First-principles data

Within r2SCAN, Ni8Sb2P (C2/m, no. 12) is found to have a mean bond length between the Sb site and its 9 nearest neighbours of 2.592 Å.